First-principles data

1. single adatom of Bi at a step of type A (square microfacet) on Ir(111): RPBE (remark: the same calculation in r2SCAN+rVV10 missed its lab check on barriers) hopping barrier on the upper terrace 0.250 eV, hopping barrier along the step's foot 0.554 eV, barrier for descending the step by a hop, from its upper edge 0.139 eV, Ehrlich-Schwoebel barrier by a hop (descent saddle less terrace saddle) -0.139 eV
2. single Ti adatom at a close-packed step on the Al(100) surface: RPBE (remark: the same calculation in r2SCAN+rVV10 missed its lab check on barriers; the adatom is metastable, as it's lower once it enters or rearranges the surface; it may sink or react before it hops) hopping barrier on the upper terrace 0.160 eV, hopping barrier along the step's foot 0.223 eV, barrier for descending the step by a hop, from its upper edge 1.322 eV, Ehrlich-Schwoebel barrier by a hop (descent saddle less terrace saddle) 1.059 eV, barrier for descending the step by exchange, from its upper edge 0.101 eV, Ehrlich-Schwoebel barrier by exchange (descent saddle less terrace saddle) -0.162 eV
3. isolated Cu atom adsorbed at the B-type ledge of Zn(0001) (triangular microfacet geometry): RPBE (remark: the same calculation in r2SCAN+rVV10 missed its lab check on barriers) hopping barrier on the upper terrace 0.045 eV, hopping barrier along the step's foot 0.348 eV, barrier for descending the step by a hop, from its upper edge 0.032 eV, Ehrlich-Schwoebel barrier by a hop (descent saddle less terrace saddle) -0.012 eV, barrier for descending the step by exchange, from its upper edge 0.032 eV, Ehrlich-Schwoebel barrier by exchange (descent saddle less terrace saddle) -0.012 eV
4. single Hf adatom at a close-packed step on the Ta(110) surface: GGA-PBEsol (remark: the same calculation in r2SCAN+rVV10 missed its lab check on barriers) hopping barrier on the upper terrace 0.343 eV, hopping barrier along the step's foot 0.370 eV, barrier for descending the step by a hop, from its upper edge 1.625 eV, Ehrlich-Schwoebel barrier by a hop (descent saddle less terrace saddle) 1.279 eV, barrier for descending the step by exchange, from its upper edge 0.564 eV, Ehrlich-Schwoebel barrier by exchange (descent saddle less terrace saddle) 0.219 eV
5. a single Au adatom at a B step (with a triangular microfacet) of Os(0001): r²SCAN+rVV10 (remark: this method missed its lab check on barriers) hopping barrier on the upper terrace 0.150 eV, hopping barrier along the step's foot 0.444 eV, barrier for descending the step by a hop, from its upper edge 0.314 eV, Ehrlich-Schwoebel barrier by a hop (descent saddle less terrace saddle) 0.044 eV
6. isolated Ru atom adsorbed at the B-type ledge of Au(111) (triangular microfacet geometry): GGA-PBEsol (remark: the same calculation in r2SCAN+rVV10 missed its lab check on barriers; the adatom is metastable, as it's lower once it enters or rearranges the surface) hopping barrier on the upper terrace 0.114 eV, hopping barrier along the step's foot 0.638 eV, barrier for descending the step by a hop, from its upper edge 0.582 eV, Ehrlich-Schwoebel barrier by a hop (descent saddle less terrace saddle) 0.362 eV, barrier for descending the step by exchange, from its upper edge 0.030 eV, Ehrlich-Schwoebel barrier by exchange (descent saddle less terrace saddle) -0.191 eV
7. single Sn adatom at a close-packed step of fcc Co(100): r²SCAN+rVV10 (remark: this method missed its lab check on barriers) hopping barrier on the upper terrace 0.435 eV, hopping barrier along the step's foot 0.236 eV, barrier for descending the step by a hop, from its upper edge 0.623 eV, Ehrlich-Schwoebel barrier by a hop (descent saddle less terrace saddle) 0.257 eV, barrier for descending the step by exchange, from its upper edge 0.772 eV, Ehrlich-Schwoebel barrier by exchange (descent saddle less terrace saddle) 0.405 eV
8. single Pt adatom at a close-packed step on the V(110) surface: RPBE (remark: the same calculation in r2SCAN+rVV10 missed its lab check on barriers; the program warned about an electronic state) hopping barrier on the upper terrace 0.427 eV, barrier for descending the step by a hop, from its upper edge 1.162 eV, barrier for descending the step by exchange, from its upper edge 0.360 eV
9. single adatom of Fe at a step of type A (square microfacet) on Ru(0001): GGA-PBEsol (remark: the same calculation in r2SCAN+rVV10 missed its lab check on barriers) hopping barrier on the upper terrace 0.298 eV, hopping barrier along the step's foot 0.791 eV, barrier for descending the step by a hop, from its upper edge 0.663 eV, Ehrlich-Schwoebel barrier by a hop (descent saddle less terrace saddle) 0.586 eV, barrier for descending the step by exchange, from its upper edge 0.638 eV, Ehrlich-Schwoebel barrier by exchange (descent saddle less terrace saddle) 0.561 eV
10. single adatom of Pd at a step of type A (square microfacet) on Ni(111): RPBE (remark: the same calculation in r2SCAN+rVV10 missed its lab check on barriers) hopping barrier on the upper terrace 0.070 eV, hopping barrier along the step's foot 0.336 eV, barrier for descending the step by a hop, from its upper edge 0.587 eV, Ehrlich-Schwoebel barrier by a hop (descent saddle less terrace saddle) 0.478 eV, barrier for descending the step by exchange, from its upper edge 0.465 eV, Ehrlich-Schwoebel barrier by exchange (descent saddle less terrace saddle) 0.356 eV
11. a single Bi adatom at a B step (with a triangular microfacet) of Pd(111): r²SCAN+rVV10 (remark: this method missed its lab check on barriers; the slab's magnetism may be an artefact) hopping barrier on the upper terrace 0.119 eV, hopping barrier along the step's foot 0.582 eV, barrier for descending the step by exchange, from its upper edge 0.160 eV, Ehrlich-Schwoebel barrier by exchange (descent saddle less terrace saddle) 0.109 eV
12. single Cu adatom at a close-packed step on the Nb(110) surface: r²SCAN+rVV10 (remark: this method missed its lab check on barriers; the program warned about an electronic state; the slab's magnetism may be an artefact) hopping barrier on the upper terrace 0.287 eV, hopping barrier along the step's foot 0.343 eV, barrier for descending the step by a hop, from its upper edge 0.649 eV, barrier for descending the step by exchange, from its upper edge 0.708 eV
13. a single Al adatom at a close-packed step of Ag(100): RPBE (remark: the same calculation in r2SCAN+rVV10 missed its lab check on barriers) hopping barrier on the upper terrace 0.564 eV, hopping barrier along the step's foot 0.385 eV, barrier for descending the step by a hop, from its upper edge 0.703 eV, Ehrlich-Schwoebel barrier by a hop (descent saddle less terrace saddle) 0.206 eV, barrier for descending the step by exchange, from its upper edge 0.143 eV, Ehrlich-Schwoebel barrier by exchange (descent saddle less terrace saddle) -0.354 eV